Computed values

| Formula | Symmetry | Method | Remark | E_form [eV atom⁻¹] |
|---|---|---|---|---|
| Mn3Ga2Si | Cmmm | DFT-LDA | doubtful: it includes the strain energy of another functional's geometry | -0.1 |
| Mg2ScPd9 | R-3m | MS1 | doubtful: it includes the strain energy of another functional's geometry | -0.4 |
| YSc2Pd3 | P4/mmm | rev-vdW-DF2 | doubtful: it includes the strain energy of another functional's geometry | -0.9 |
| Ti4AlGaC2 | P-6m2 | LAK | - | -0.8 |